Simulation summary

Within PET-OMAD-S (machine-learned potential), BeAu in Pm-3m (remark: without LO-TO splitting) is found to have a top zone-centre optical mode of 277 cm⁻¹.